DFT results

Al1 Fe1 [Imma, orthorhombic], (010) face, 8.0 Å film
functional: r2SCAN
surface energy: 2.05 J/m^2

Ba1 Ca1 Se4 Sr2 [P2/m, monoclinic], tellurium substituting for selenium (next to 2 Ba, 1 Ca and 3 Sr), 1 in 16
functional: N12
calculated widest band gap in the vicinity of the Fermi level: 1.976 eV
calculated highest occupied to lowest unoccupied eigenvalue gap: 1.976 eV

Ag1 Al3 Ge2 La3 [P-62m, hexagonal]
functional: HSE06
calculated VBM–CBM gap: 0.00 eV

ZnAl2O4 spinel [Fd-3m], Ca substituting for Zn, 1 in 8
functional: LDA
remark: doubtful: it includes the strain energy of another functional's geometry
substitution energy: -1.98 eV

Ge1 Nb1 Ni1 [Pnma, orthorhombic], (100) face, 9.4 Å film
functional: r2SCAN+rVV10
surface energy: 3.02 J/m^2

Ba2 Ca1 Mg3 [P4/mmm, tetragonal]
functional: r2SCAN+rVV10
remark: doubtful: it includes the strain energy of another functional's geometry
E_f: -0.06 eV per atom

Br1 Cl1 Cs2 F12 [R-3, rhombohedral]
functional: HSE06
E_f: -1.29 eV per atom

Au1 Fe4 V1 [F-43m, cubic], neutral vacancy on the iron sublattice, 24-atom cell
functional: PBEsol
remark: doubtful
DOS within ~0.4 eV of EF: 0.874 states/eV per atom
spin polarization P close to the Fermi level: -13.99 %
total spin magnetic moment of the cell: 22.81 Bohr magnetons
maximum local spin moment: 2.161 Bohr magnetons

In4 La1 Sc1 Y2 [R-3m, rhombohedral], (11-20) face, 13.1 Å film
functional: PBEsol
surface energy: 0.97 J/m^2

Fe1 Mn3 [I4/mmm, tetragonal], (100) face, 8.7 Å film
functional: PBEsol
remark: doubtful
average nearest-neighbour interatomic distance: 2.399 angstrom
film thickness measured between the outermost atomic centers: 7.180 angstrom
shortest nearest-neighbor distance: 2.353 angstrom

Al1 Ga2 Sr1 [Pnma, orthorhombic]
functional: r2SCAN
unit-cell parameter a: 7.585 angstrom
b-axis length: 4.188 angstrom
lattice constant c: 11.49 angstrom

Hf1 S2 Te2 Zr1, two-dimensional (2D) nanosheet
functional: AM05
remark: doubtful
work function Φ: 4.90 eV

Nb5 Se4 [I4/m, tetragonal], gallium substituting for niobium (7-fold site), 1 in 15
functional: SCAN+rVV10
DOS within ~0.4 eV of EF: 0.483 states/eV per atom

Ir2 Ta1 [I4₁/amd, tetragonal], (001) face, 12.0 Å film
functional: r2SCAN+SOC
work function Φ: 5.07 eV

SnGe5Si2 [Amm2], neutral Ge vacancy (site 2 of 4), 32-atom cell, from the pure elements
functional: HSE06
remark: doubtful: it includes the strain energy of another functional's geometry
defect formation energy: 3.18 eV

Cr2InCl6 [P-31m], (11-20) surface, 6.2 Å film
functional: HSE06
maximum local spin moment: 3.222 Bohr magnetons